Simulation summary

* CuGaTeSe (No. 9), Mg substituting for Cu: HSE06 donor level (+/0) above Ev 1.36 eV, donor level (+/0) below Ec 0.00 eV